First-principles data

| formula | case | functional | remark | energy of dissociation at 0 K [eV] |
|---|---|---|---|---|
| gas-phase reaction InH3(AsH3)⁻ → InH2(AsH3)⁻ + H | - | ωB97M-V//ωB97X-D3(BJ) | not checked against measurements | 2.06 |
| gas-phase elimination of atomic iodine from BBr2I⁺ yielding BBr2⁺ | - | ωB97M-V//ωB97X-D3(BJ) | not checked against measurements | 0.74 |
| the gas-phase dissociation Si(NMe2)3(OH)⁺ → Si(NMe2)2(OH) + NMe2⁺ | - | ωB97M-V//ωB97X-D3(BJ) | not checked against measurements; a ground state's spin is unsure; the ion is taken intact, though it has a lower isomer | 5.85 |
| gas-phase elimination of atomic hydrogen from OsH4⁺ yielding OsH3⁺ | - | ωB97M-V//ωB97X-D3(BJ) | not checked against measurements | 2.90 |
| the gas-phase dissociation RuCp(dmpd)⁺ → RuCp⁺ + dmpd | dmpd: 2,4-dimethylpentadienyl | ωB97M-V//ωB97X-D3(BJ) | not checked against measurements | 4.18 |
| gas-phase dissociation Co(C2Me2)(CO)(NO)⁺ → Co(CO)(NO)⁺ + MeC≡CMe | C2Me2: 2-butyne | ωB97M-V//ωB97X-D3(BJ) | not checked against measurements; spin-contaminated | 1.83 |
| fragmentation pathway [InH2I]⁺ → InHI + [H]⁺ (gas phase) | - | ωB97M-V//ωB97X-D3(BJ) | not checked against measurements | 7.45 |
| the gas-phase dissociation AuF⁻ → Au⁻ + F | - | ωB97M-V//ωB97X-D3(BJ) | not checked against measurements; unsure, as CCSD(T) disagrees | 3.24 |